Calculated properties

1. Si, defect pair of a substitutional Pt dopant and a substitutional Sn dopant (Pt(Si)–Sn(Si)), Q = +1, S = 1/2, point group ~Cs: DD-PBE0 on HSE06 geometries net spin on all the Pt atoms 0.17 electrons, net spin on all the Si atoms 0.82 electrons, net spin on all the Sn atoms 0.01 electrons